DFT results

With DLPNO-CCSD(T)/CBS//B3LYP-D4 plus ωB97M-V/SMD solvation, we obtain for the formation of NH3 and ZrF(OH)3 from HF and Zr(OH)3(NH2) in aqueous solution (solutes in molecular (undissociated) form, 1 M in pure water, implicit solvation only) (remark: checked against only a few measurements; the continuum hydrates HF too weakly) a change in Gibbs energy on reaction at 25 °C of -98.1 kJ mol⁻¹.
With ωB97M-V/SMD//B3LYP-D4, we obtain for the formation of SiH3(OH) and SiF2(OH)2 from HF and SiF(OH)2(OSiH3) in aqueous solution (solutes in molecular (undissociated) form, 1 M in pure water, implicit solvation only) (remark: checked against only a few measurements; the continuum hydrates HF too weakly) a change in Gibbs energy on reaction at 25 °C of -25.3 kJ mol⁻¹ and a ΔE_elec of reaction of -19.7 kJ mol⁻¹.
With ωB97M-V/C-PCM//B3LYP-D4, we obtain for the formation of H2O and SiH2(GeH3)(OGeH3) from H2O2 and SiH2(GeH3)2 in aqueous solution (solutes in molecular (undissociated) form, 1 M in pure water, implicit solvation only) (remark: checked against only a few measurements) a change in Gibbs energy on reaction at 25 °C of -415.4 kJ mol⁻¹.
With r2SCAN-D4/SMD//B3LYP-D4, we obtain for the formation of CH3COOH and SnH3(OGeH3) from CH3C(O)OOH and SnH3(GeH3) in aqueous solution (solutes in molecular (undissociated) form, 1 M in pure water, implicit solvation only) (remark: checked against only a few measurements) a change in Gibbs energy on reaction at 25 °C of -319.8 kJ mol⁻¹.
With ωB97M-V/SMD//B3LYP-D4, we obtain for the formation of AlBr(OH)2(H2O) and SbH3 from HBr and Al(OH)2(SbH2)(H2O) in aqueous solution (solutes in molecular (undissociated) form, 1 M in pure water, implicit solvation only) (remark: checked against only a few measurements) a change in Gibbs energy on reaction at 25 °C of -123.7 kJ mol⁻¹ and a ΔE_elec of reaction of -123.0 kJ mol⁻¹.
Calculations on the Ge(OH)3(OGe(OH)3) → Ge(OH)3(OC(O)(CH3)) step in water (CH3COOH consumed, Ge(OH)4 produced) (solutes in molecular (undissociated) form, 1 M in pure water, implicit solvation only) with ωB97M-V/C-PCM//B3LYP-D4 (remark: checked against only a few measurements) yield a change in Gibbs energy on reaction at 25 °C of 6.2 kJ mol⁻¹.
With DLPNO-CCSD(T)/CBS//B3LYP-D4 plus ωB97M-V/SMD solvation, we obtain for the aqueous reaction C2H10O3Si3 (SMILES C[Si]1(C)O[SiH2]O[SiH2]O1) + H2O → Si(OH)(CH3)2(OSiH2OSiH2OH) (solutes in molecular (undissociated) form, 1 M in pure water, implicit solvation only) (remark: checked against only a few measurements) a change in Gibbs energy on reaction at 25 °C of 16.1 kJ mol⁻¹.
With PBE0-D3(BJ)/SMD//B3LYP-D4, we obtain for the formation of SiH3(NH2) and Si(OH)(NH2)2(NHSiH3) from Si(NH2)2(NHSiH3)2 and H2O in aqueous solution (solutes in molecular (undissociated) form, 1 M in pure water, implicit solvation only) (remark: checked against only a few measurements) a change in Gibbs energy on reaction at 25 °C of -34.8 kJ mol⁻¹.
With ωB97M-V/SMD//B3LYP-D4, we obtain for the formation of GeF(OH)2(SiH3) and SiH4 from HF and Ge(OH)2(SiH3)2 in aqueous solution (solutes in molecular (undissociated) form, 1 M in pure water, implicit solvation only) (remark: checked against only a few measurements; the continuum hydrates HF too weakly) a change in Gibbs energy on reaction at 25 °C of -73.9 kJ mol⁻¹ and a ΔE_elec of reaction of -66.2 kJ mol⁻¹.
With ωB97M-V/SMD//B3LYP-D4, we obtain for the formation of SiH(OOH)(SiH3)2 and SiH4 from H2O2 and SiH(SiH3)3 in aqueous solution (solutes in molecular (undissociated) form, 1 M in pure water, implicit solvation only) (remark: checked against only a few measurements) a change in Gibbs energy on reaction at 25 °C of -46.1 kJ mol⁻¹ and a ΔE_elec of reaction of -39.9 kJ mol⁻¹.
Calculations on the formation of CH3COOH and GeH2(OH)(GeH3) from CH3C(O)OOH and GeH3(GeH3) in aqueous solution (solutes in molecular (undissociated) form, 1 M in pure water, implicit solvation only) with r2SCAN-D4/SMD//B3LYP-D4 (remark: checked against only a few measurements) yield a change in Gibbs energy on reaction at 25 °C of -343.2 kJ mol⁻¹.
With ωB97M-V/C-PCM//B3LYP-D4, we obtain for the aqueous reaction Si(NH2)3(NHSi(NH2)3) + H2O → Si(NH2)4 + Si(OH)(NH2)3 (undissociated molecules at 1 mol/L in pure water, no explicit solvent) (remark: checked against only a few measurements) a change in Gibbs energy on reaction at 25 °C of -48.2 kJ mol⁻¹.